{"compound": "a free-standing (111) film of 5 cation layers cut from polar orthorhombic (Pca21) HfO2", "system": "polar axis c, at +1.5% biaxial strain, bare", "method": "r2SCAN+rVV10", "remark": "not checked against measurements", "mean nearest-neighbor cation–anion distance in cation layer 1 from the polarization's positive face [Å]": 2.103, "mean nearest-neighbor cation–anion distance in cation layer 2 from the polarization's positive face [Å]": 2.128, "mean nearest-neighbor cation–anion distance in cation layer 3 from the polarization's positive face [Å]": 2.130, "mean nearest-neighbor cation–anion distance in cation layer 4 from the polarization's positive face [Å]": 2.133, "mean nearest-neighbor cation–anion distance in cation layer 5 from the polarization's positive face [Å]": 2.116}
{"compound": "(110)-cut slab of B1-AlN (Fm-3m) with 12 cationic layers and vacuum on both sides", "system": "pristine surface", "method": "r2SCAN+rVV10", "remark": "not checked against measurements", "average bond distance in metal layer 1 counting inward from the surface (mean of top and bottom) [Å]": 1.958, "average bond distance in metal layer 2 counting inward from the surface (mean of top and bottom) [Å]": 1.995, "average bond distance in metal layer 3 counting inward from the surface (mean of top and bottom) [Å]": 2.016, "average bond distance in metal layer 4 counting inward from the surface (mean of top and bottom) [Å]": 2.013, "average bond distance in metal layer 5 counting inward from the surface (mean of top and bottom) [Å]": 2.015, "average bond distance in metal layer 6 counting inward from the surface (mean of top and bottom) [Å]": 2.015}